First-principles data

With HSE06, we obtain for a Zn substitutional on Ga (6-fold site) in YSc₅Ga₂N₈ (space group Cm) (1 out of 6) a computed widest DOS gap near the Fermi level EF of 1.672 eV and a computed energy separation between the highest filled and lowest empty states of 0.000 eV.

Calculations on ScCuOS(100) (space group P4/nmm) (film thickness 14.4 Å) with r2SCAN+D3(BJ)-ATM (remark: doubtful: the cells may differ in a second way, such as a distortion that only some of them made, so their differences needn't come from the stated change) yield an EA of 2.37 eV.

With r2SCAN, we obtain for a neutral Al vacancy (site 3 of 3) in SrAl12 (space group I4/mmm) (52-atom cell, Al-rich) an energy of formation of 0.50 eV.

With PBEsol+SOC, we obtain for the (10-10) surface of MgNi3 (space group P63/mmc) (8.9 Å film) a magnetic moment of 0.28 μB/atom.

Calculations on YInI₆ (space group C2) with r2SCAN+D3(BJ) yield an electron effective mass of 1.26 mₑ.

Calculations on a neutral Rh-on-Sc antisite in ScRh₃C (space group Pm3̄m) (35-atom supercell) with HISS (remark: doubtful: the moment doesn't fit the electron count, so bands are partly filled on this k-mesh) yield a computed energy separation between the highest filled and lowest empty states of 0.000 eV, a cell spin magnetic moment of 2.75 μB and a largest local spin magnetic moment μ_spin of 1.740 μB.

Calculations on a neutral Mo-on-Co antisite in Mo₄Co₃ (space group Cmmm) (28-atom supercell) with HSE12s yield a DOS within ~0.4 eV of EF of 0.614 states/eV per atom.

Calculations on a neutral In-on-Al antisite (next to 4 As) in In₅Al₂As₆Sb (space group Cm) (relative to the pure elements, supercell of 28 atoms) with r2SCAN+rVV10 (remark: doubtful: it includes the strain energy of another functional's geometry) yield an energy of formation of 0.37 eV.

With MS-PBEl, we obtain for a neutral missing Au atom in Au₂GeSb (space group R3̄m) (relative to the pure elements, supercell of 28 atoms) (remark: doubtful: it includes the strain energy of another functional's geometry) an energy of formation of 0.32 eV.

Calculations on a Ti substitutional on Bi in LuBiO₃ (space group Pnma) (25% Ti substitution) with HSE06 yield a computed widest DOS gap near the Fermi level EF of 1.507 eV, a computed energy separation between the highest filled and lowest empty states of 1.264 eV, a cell spin magnetic moment of 1 μB and a largest local spin magnetic moment μ_spin of 0.145 μB.

With RS-DDH, we obtain for a C substitutional on N (next to 4 In and 2 Sc) in YSc₃In₂N₆ (space group P2/m) (1 out of 12) a computed widest DOS gap near the Fermi level EF of 0.560 eV, a computed energy separation between the highest filled and lowest empty states of 0.000 eV, a cell spin magnetic moment of 1 μB and a largest local spin magnetic moment μ_spin of 0.281 μB.

Calculations on the (001) surface of MgAgF4 (space group P21/c) (13.5 Å film) with TASK yield a WF of 6.95 eV.

Calculations on ZnPb₃Se₄ (space group Pm3̄m) with r2SCAN (remark: doubtful: the cell and its end members may not have kept one structure) yield a ΔH_mix relative to PbSe (Fm3̄m) and ZnSe (Fm3̄m) of 122.3 meV atom⁻¹.

Calculations on a neutral Te interstitial in Zn4STe3 (space group Amm2) (32-atom cell) with HSE06 yield a computed widest DOS gap near the Fermi level EF of 1.893 eV and a computed energy separation between the highest filled and lowest empty states of 1.893 eV.

With PBEsol, we obtain for BaPd₂Au₄(100) (space group I4/mmm) (film thickness 10.5 Å) a WF of 4.56 eV.

Calculations on Zr₄Ti₄CuAg₃ (space group I4mm) with PBEsol yield an E_f of -0.07 eV per atom.